DFT results

1. polar orthorhombic HfO2 (space group 29) with cation-site Ca at 3.12% and compensating O vacancies on 1.56% of the O sublattice, (111) film, biaxial strain ε = +1%, one quasi-random cation arrangement in a Hf31CaO63 cell: r2SCAN+rVV10 average effective coordination number of Ca 5.9, average first-shell bond length of Ca 2.303 Å, average effective coordination number of Hf 6.6, average first-shell bond length of Hf 2.134 Å, average effective coordination number of O 3.4, average first-shell bond length of O 2.136 Å
2. a 6-atom In cluster on Ru(0001), with a full layer of H in fcc hollows, unreacted with the surface: r2SCAN+rVV10 (remark: this method missed its lab check; a larger cell may hold a lower, longer shape) energy of the heaped or upright form less the flat-lying form 0.33 eV
3. (101) surface of α-cristobalite SiO2 with 4.9 Q³ silanols per nm², reaction O-AlEt2* + NH2 → O-AlEt(CH2CH2)* + NH3 (hydrogen abstraction by a radical; following O-H* + AlEt3 → O-AlEt2* + C2H6; the grafted Al is bonded to one O and one OH of the surface), lateral cell size 1.63 nm²: rev-vdW-DF2//r2SCAN+rVV10 (remark: not checked against measurements; no other adsorption site was searched) E(pre-reaction complex) − E(surface) − E(gas-phase reactant) -0.57 eV
4. otherwise clean GaN(10-10), reaction CH3* + H* → CH4(g) (recombinative desorption) at two bonded surface atoms (Al-CH3 and N-H), 1.32 nm² cell: ωB97M-V//r2SCAN+rVV10 (remark: r2SCAN+rVV10 missed its lab check on barriers) ΔE‡ 2.12 eV
5. zinc-blende InP [F-43m], As on P's site, neutral, 1e20 defects/cm³: r2SCAN + T-matrix and Boltzmann transport (remark: this method missed its lab check) phonon heat conductivity at a temperature of 200 K 63.0 W/(m·K), phonon heat conductivity at a temperature of 400 K 31.2 W/(m·K), phonon heat conductivity at a temperature of 600 K 19.5 W/(m·K)
6. amorphous InGaZnO_x (In/Ga/Zn molar ratio 5/1/6), H atom (neighbours Zn at 1.71 Å (which has 4 O); nearest O at 2.17 and 2.43 Å) with the most spin in its sphere at an O vacancy holding two H (charge +1; as two H on metals; the missing O was bonded to 2 In and 1 Ga; nearest metals Ga at 1.7 Å, In at 2.1 Å, Zn at 3.1 Å, In at 3.3 Å and Zn at 3.3 Å): r²SCAN (remark: a learned potential made the glass; the structure isn't a minimum in HSE06; this form is never the stable one in HSE06) s contribution to the local spin moment in the PAW sphere 0.229 electrons
7. gaseous PtF3⁻, singlet, anion of: platinum trifluoride: ωB97X-D3(BJ) min. Pt-F distance (centre to ligand) 1.913 Å, longest Pt–F distance from the central atom to a ligand 1.971 Å, smallest F–Pt–F bond angle 94 degrees, max. bond angle F-Pt-F 171 degrees
8. Pt(111), with a quarter layer of O in fcc hollows (2×2), reaction Ru(dmbd)(CO)3 → C9H9O3Ru* + H* (dissociative adsorption; dmbd = 2,3-dimethylbutadiene), 1.07 nm² cell: rev-vdW-DF2//r2SCAN+rVV10 (remark: not checked against measurements; its electronic state is in doubt) reaction energy relative to the separated reactants -0.15 eV, reaction energy at the most stable site found, from separated reactants to product -1.15 eV
9. amorphous Si3N4 with 4.3×10¹⁴ cm⁻² NH2 and 4.3×10¹⁴ cm⁻² NH, reaction [C2H4S2]H* + MoCl5 → [C2H4S2]MoCl4* + HCl at a full inhibitor layer of 1,2-ethanedithiol (bound by ethanedithiol + NH2* → C2H5S2* + NH3; 3.4 per nm²), less one molecule per cell,, slab cell with a surface area of 1.16 nm²: optB88-vdW//r2SCAN+rVV10 (remark: not checked against measurements; its edge-sharing tetrahedra may be unusually reactive; one patch of a glass that a learned potential made; the reference layer relaxed to a lower form; the slab has a lower form) saddle-point energy relative to the isolated reactants -0.73 eV, reaction barrier from the adsorbed state 0.69 eV, energy change of reaction from isolated reactants to adsorbed products -1.23 eV, overall energy change of reaction from isolated reactants to isolated products -0.93 eV
10. reaction H3PO4 + Si(OH)2(OSiH3)(CH2SiH3) → Si(OH)2(CH2SiH3)(OP(O)(OH)2) + SiH3(OH) in aqueous solution, 1 M undissociated species in pure water, implicit solvent only: LC-ωPBE-D3(BJ)/SMD//B3LYP-D4 (remark: checked against only a few measurements) ΔG at 25 °C 7.1 kJ mol⁻¹
11. alpha-Al2O3 [R-3c], N_{O}–N_{O}, charge -1, spin 1/2, about C1 symmetry, nucleus: N with 4 Al at 1.87 to 1.99 Å, part of the defect and with the most spin: HSE ¹⁴N isotropic hyperfine coupling constant 21.5 MHz, ¹⁴N anisotropic hyperfine constant b (A∥ = a + 2b) 30.8 MHz, quadrupolar coupling constant CQ for nitrogen-14 4.54 MHz, quadrupolar asymmetry parameter ηQ 0.11, spin density integrated over the atom's Voronoi cell 0.629 electrons, atomic s spin population ρs (PAW sphere) 0.016 electrons
12. clean (100)-oriented TiN surface, reaction [C4H9S]* + Mo(NMe2)4 → NMe2* + [C4H9S]Mo(NMe2)3 (Mo(NMe2)4 = tetrakis(dimethylamido)molybdenum) at a full inhibitor layer of butanethiol (bound by BuSH → C4H9S* + ½ H2; 5.6 per nm²), less one molecule per cell,, supercell area 1.78 nm², p_gas = 10 Pa: transition-state theory on rev-vdW-DF2//r2SCAN+rVV10 (remark: not checked against measurements; from a constrained structure, not a true saddle; its electronic state is in doubt; the final products' energy is unknown; the reference layer relaxed to a lower form; with estimated vibrations) log10 of the net rate per site in s⁻¹ at 150 °C, ignoring competing reactions -48.6, log10 of the net rate per site in s⁻¹ at 250 °C, ignoring competing reactions -40.6, log10 of the net rate per site in s⁻¹ at 350 °C, ignoring competing reactions -35.2